Computed values

a single Cu adatom on Co(0001) with Mo in a quarter of its top layer by RPBE (remark: the same calculation in r2SCAN+rVV10 missed its lab check on metal adatoms; the added element's arrangement is assumed) => adsorption energy from the free atom (negative if bound) -2.780 eV
CuCl/θ-CuAl2(001) (Al termination, Cl precoverage 8.2 nm⁻²), 1.46 nm² cell by rev-vdW-DF2 (remark: the surface itself rearranges; an adsorbed state may be short-lived; it may split as it lands) => work function change on adsorption 0.09 eV, highest harmonic wavenumber of the adsorbate 384 cm-1
reaction MoCp(CO)2(NO)(g) + 3/2 N2H4(g) → Mo(s) + 4 HCN(g) + 3 CO(g) + 7/2 H2(g) by RPBE//rev-vdW-DF2 (remark: this method missed its lab check, putting depositions too far uphill) => electronic reaction energy 5.45 eV, reaction free energy with each gas at 1 bar (200 °C) -1.27 eV, reaction free energy with each gas at 1 bar (300 °C) -2.42 eV, reaction free energy with each gas at 1 bar (400 °C) -3.58 eV
polar o-HfO2 with 3.12% of the cations replaced by Be and 1.56% of the O sites left vacant as compensation, stress-free, one quasi-random Hf31BeO63 cell, single domain, axis 1 the long one and 3 along the polarization as counted from fluorite by r2SCAN (remark: not checked against measurements) => elastic constant C11 354 GPa, elastic constant C22 388 GPa, elastic constant C33 379 GPa, elastic constant C23 122 GPa, elastic constant C13 103 GPa, elastic constant C12 137 GPa
amorphous Ta2O5 with 4.7 OH/nm², reaction O-H* + MoCl5 → O-MoCl4* + HCl at a full inhibitor layer of bis(dimethylamino)dimethylsilane (bound by SiMe2(NMe2)2 + H* → SiC4H12N* + C2H7N; 3.1 per nm²), less one molecule per cell,, 1.27 nm² cell by rev-vdW-DF2//r2SCAN+rVV10 (remark: not checked against measurements; an unconfirmed saddle; one patch of a glass that a learned potential made; other bonds change too; the adsorbed precursor is ionized, so this holds only at about one per cell; the slab has a lower form) => activation barrier (from the adsorbed state) 0.44 eV
hydroxylated m-ZrO2(-111) with 4.5 bridging OH/nm², reaction HfCpCl3 → Hf(C5H5)Cl2* + Cl* (HfCpCl3 = trichloro(cyclopentadienyl)hafnium), 1.33 nm² cell, gas at 10 Pa by transition-state theory on optB88-vdW//r2SCAN+rVV10 (remark: r2SCAN+rVV10 missed its lab check on sticking probabilities) => log10 of the reverse rate constant in s⁻¹ (250 °C) 3.8
SiCl3CH2CHCH2 adsorbed on the Co/Si-terminated CoSi2(110) surface by rev-vdW-DF2 (remark: this method missed its lab check on binding energies) => harmonic free energy of adsorption at 10 Pa (200 °C) 0.13 eV, harmonic free energy of adsorption at 10 Pa (300 °C) 0.44 eV, harmonic free energy of adsorption at 10 Pa (400 °C) 0.75 eV
amorphous InGaZnO4, O atom (bonded to 2 In and 2 Ga; 2.70 Å from the defect) at an O vacancy holding one H (charge +1; as H on metal; the missing O was bonded to 3 In and 1 Zn; nearest metals In at 2.1 Å, In at 2.3 Å, In at 2.4 Å, Zn at 2.4 Å and Zn at 3.0 Å) by r2SCAN (remark: such values missed their lab check; a learned potential made the glass) => quadrupole coupling C_Q of ¹⁷O 1.96 MHz, field-gradient asymmetry η 0.62
a-Si3N4 slab terminated by NH2 (4.3 nm⁻²) and NH (4.3 nm⁻²), reaction NH2* + BuSH → SBu* + NH3 (BuSH = butanethiol), 1.16 nm² cell, gas at 10 Pa by transition-state theory on rev-vdW-DF2//r2SCAN+rVV10 (remark: not checked against measurements; its edge-sharing tetrahedra may be unusually reactive; one patch of a glass that a learned potential made; the slab has a lower form) => Arrhenius activation energy of desorption of the gaseous product (250 °C) 0.40 eV, log10 of the rate constant of desorption of the gaseous product in s⁻¹ (250 °C) 11.0
HfO2 glass, reaction Hf-O + HCl → Hf-Cl + H-O of one molecule with one Hf-O bond, lowest found in a search over such bonds by r2SCAN on r2SCAN+rVV10 geometries (remark: the same calculation in r2SCAN+rVV10 missed its lab check on reaction energies; a learned potential made the glass; the search is unsure in glasses with a metal; the attacked bond doesn't fully break) => reaction energy (from the free gas and the empty glass, negative if favourable) -0.25 eV
adsorbed CHOH on Ru(0001) with preadsorbed CO at 9.8 per nm², 1.02 nm² cell by RPBE//rev-vdW-DF2 (remark: the same calculation in rev-vdW-DF2 missed its lab check on clean surfaces) => formation energy (against CH4(g), H2O(g) and H2(g)) 2.15 eV
gas-phase dissociation GaMeCl2 → GaMeCl + Cl by PBE0-D3(BJ)//ωB97X-D3(BJ) (remark: not checked against measurements) => bond dissociation energy at 0 K 4.32 eV
titanium nitride TiN (space group #225), triangular-microfaceted close-packed step (B step) between N-terminated (111) terraces, unreconstructed, one layer high, from the vicinal (221) surface with terraces 8.6 Å wide, second lowest-energy edge termination in PBEsol at midway chemical potentials, whose least coordinated atom is N with 2 neighbours, with 0.33 more N atoms per period than the crystal and its terraces would have, mean over the N atoms with 3 neighbours within 2.53 Å by PBEsol => outward displacement from the bulk site (normal to the vicinal surface) -0.18 Å, mean change in its bond lengths from the bulk -9.2 %
CH3N adsorbed on the Si-terminated TiSi(210) surface (b < c < a) by optB88-vdW//rev-vdW-DF2 (remark: the same calculation in rev-vdW-DF2 missed its lab check) => formation energy (against CH4(g), NH3(g) and H2(g)) -0.21 eV
gas-phase ion-pair dissociation e⁻ + MoH2Cl → MoH2⁺ (rearranged) + Cl⁻ + e⁻ by B2GP-PLYP-D3(BJ)//ωB97X-D3(BJ) (remark: not checked against measurements) => thermochemical threshold energy at 0 K 7.43 eV
gaseous VF3, name: vanadium trifluoride by ωB97M-V//ωB97X-D3(BJ) => V 3d share of the orbital emptied by vertical ionization 79 %, F 2p share of the orbital emptied by vertical ionization 17 %, share of the orbital emptied by vertical ionization that lies outside the free atoms' occupied shells 4 %, root-mean-square radius of the orbital emptied by vertical ionization 1.0 Å